Computed values

1. pristine Ru(0001), MoO2Cl2 adsorbed on a full inhibitor layer of acetylacetone (enol) (bound by Hacac → C5H7O2* + ½ H2; 2.5 per nm²), less one molecule per cell,, 1.57 nm² cell: r2SCAN+rVV10 d(O_ads–Ru_surf), shortest 2.12 angstrom, d(Mo_ads–Ru_surf), shortest 2.61 angstrom, precursor Mo height above the top non-hydrogen atom of the undisturbed layer -0.5 angstrom, q$_{Bader}$ of the adsorbed molecule -1.02 e
2. the (001) surface of non-polar orthorhombic (Pbcn) ZrO2, with water at a chemical potential of -1.0 eV from a free molecule's energy at 0 K, lowest termination found: r2SCAN+rVV10 (remark: this method missed its lab check; the Pbcn crystal isn't quite a minimum) surface energy 0.92 J/m²
3. amorphous HfO$_{2}$ with 6.7 OH/nm², reaction [C6H13S]* + Hf(NMe2)4 → NMe2* + [C6H13S]Hf(NMe2)3 (Hf(NMe2)4 = tetrakis(dimethylamido)hafnium) at a full inhibitor layer of hexanethiol (bound by HexSH + OH* → C6H13S* + H2O; 4.2 per nm²), less one molecule per cell,, 1.19 nm² cell: ωB97M-V//r2SCAN+rVV10 (remark: not checked against measurements; from a constrained structure, not a true saddle; one patch of a glass that a learned potential made; the constraint may raise the top) transition-state energy relative to the separated reactants -0.10 eV, E$_{TS}$ − E$_{IS}$, with the adsorbed state as initial state (IS) 0.81 eV
4. SiMe4 adsorbed on amorphous Al2O3 with 7.2 OH per nm², coverage 0.90 per nm², intact: HSE06-D3//r2SCAN+rVV10 (remark: not checked against measurements; one small patch, and a learned potential made the glass; the surface is metastable, as it has a lower form) E$_{ads}$ (negative for stable adsorption) -0.69 eV
5. 4H-silicon carbide, B dopant on a C site, 4H polytype, charge 0, spin 1/2, on the quasi-cubic site of C, about C1 symmetry, nucleus: Si with 3 C at 1.87 to 1.91 Å and 1 B at 1.97 Å, 1.97 Å from the atom with the most spin: r2SCAN on HSE06 geometries (remark: the isotropic part lacks core polarization) ²⁹Si Fermi contact term -13.0 MHz, anisotropic ²⁹Si hyperfine constant b (A∥ = a + 2b) -13.3 MHz
6. reduced-density amorphous InGaZnO$_{4}$ (ρ = 5.24 g cm⁻³), In atom (neighbours O at 2.01, 2.06, 2.13 and 2.13 Å; nearest metal In at 3.17 Å; 2.3 Å from the defect) at an O vacancy (charge +1; the missing O was bonded to 2 In and 1 Zn; nearest metals Zn at 1.9 Å, In at 2.3 Å, In at 2.5 Å, Ga at 3.1 Å and Ga at 3.8 Å): DFT (r2SCAN) (remark: not checked against measurements; a learned potential made the glass; this method's Ga and In couplings were 30 to 70% too small in two measured radicals; the isotropic part lacks core polarization; this form is never the stable one in HSE06) Fermi contact term for ¹¹⁵In 367 MHz, ¹¹⁵In A-tensor principal value (smallest by absolute value) 357 MHz, intermediate-magnitude principal value of the ¹¹⁵In hyperfine tensor 359 MHz, principal ¹¹⁵In hyperfine coupling constant of greatest magnitude 385 MHz
7. pristine Mo(110), Mo(CO)6 adsorbed on a full inhibitor layer of hexafluoroacetylacetone (enol) (bound by Hhfac → C5HO2F6* + ½ H2; 2.6 per nm²), less one molecule per cell,, 1.54 nm² cell, gas at 10 Pa: transition-state theory on r2SCAN+rVV10 (remark: not checked against measurements; with estimated vibrations) log10 of the equilibrium fractional coverage of the molecular (non-dissociated) precursor state at 250 °C, ignoring its reactions -4.7
8. an isolated pair of neutral Be and Te atoms, lowest electronic state found, head-on collision, by centre-of-mass energy: scalar-relativistic Hartree-Fock (remark: not checked against measurements) minimum interatomic separation R$_{min}$ in a collision at 1000 eV 0.3753 angstrom, minimum interatomic separation R$_{min}$ in a collision at 3000 eV 0.2336 angstrom
9. perovskite SrHfO3 with 1 Ta for Hf and 1 N for O in 8 formula units, lowest arrangement found, stress-free, space group P1, pseudocubic axes a ≤ b ≤ c: DFT (LDA) (remark: the same calculation in r2SCAN+rVV10 missed its lab check; the cell is polar, so this may be a frozen ferroelectric's response) soft-mode frequency ω$_{s}$ in the a direction 132 1/cm, frequency of the soft mode polarized along b 192 1/cm, frequency of the soft mode polarized along c 192 1/cm, a-axis soft-mode contribution normalized to the a-axis ionic dielectric constant 0.15, proportion of the ionic dielectric response along b arising from the soft phonon 0.11, Δε$_{soft}$/ε$_{ion}$ along c 0.19
10. InN (indium nitride) [P6$_{3}$mc], 1/3[-12-10](10-10) slip, between atomic planes 2.05 Å apart, with 2×10²⁰ free holes per cm³: LDA on r2SCAN geometries (remark: not checked against measurements) unstable SFE with out-of-plane relaxation only 1481 mJ/m²
11. monoclinic P21/c HfO$_{2}$ doped with 6.25% Ti on the cation sites, clamped to the polar phase's (111) plane at +1% biaxial strain, in its own lowest orientation, one quasi-random Hf30Ti2O64 cell: r2SCAN+rVV10 (remark: not checked against measurements; the monoclinic phase is strongly distorted) shortest edge length of the pseudo-cubic unit cell 5.040 angstrom, intermediate pseudo-cubic cell parameter 5.156 angstrom, max(a$_{pc}$, b$_{pc}$, c$_{pc}$) 5.406 angstrom
12. PtBaP [P2$_{1}$3], r2SCAN structure: DFT-PBEsol ballistic conductance per unit area across the (001) plane 0.142 ×10¹⁵ S/m², ballistic conductance per unit area across the (110) plane 0.143 ×10¹⁵ S/m², ballistic conductance per unit area across the (111) plane 0.144 ×10¹⁵ S/m²